Ge1 Hf1 O4 (#113) by TASK → harmonic mean of the directional hole effective masses 1.939 mₑ
Ag2 Al1 Ga1 Se6 Zn2 (#1) by DFT-PBEsol (remark: doubtful: the gap is so narrow that the bands may be inverted) → harmonic mean of the directional hole effective masses 0.819 mₑ
Rb2 Sn1 Sr1 Te4 (#121) by r2SCAN+SOC → harmonic mean of the directional hole effective masses 0.670 mₑ
ZrS2Br2 (C2/m) by r2SCAN+D3(BJ)-ATM → harmonic mean of the directional hole effective masses 2.887 mₑ
Sr2SnP2 (Cmc21) by DFT-PBEsol → harmonic mean of the directional hole effective masses 0.293 mₑ
K1 N6 Rb1 (#97) by v2-sregTM (remark: doubtful) → harmonic mean of the directional hole effective masses 1.804 mₑ
Fe2Si8As3P5 (P1) by DFT-PBEsol → harmonic mean of the directional hole effective masses 2.006 mₑ, enthalpy of mixing ΔH_mix from the P1 end members FeSi4P4 and FeSi4As4 9.193 meV/atom
Mo5Se9Te (Cm) by DFT (LDA) → harmonic mean of the directional hole effective masses 0.989 mₑ